DFT results

We ran revTPSS on Cd2SnPbSb4 in I-4 (remark: doubtful: it includes the strain energy of another functional's geometry) and found that its energy of mixing from CdSnSb2 and CdPbSb2 in the I-42d structure is 0.028 meV/atom.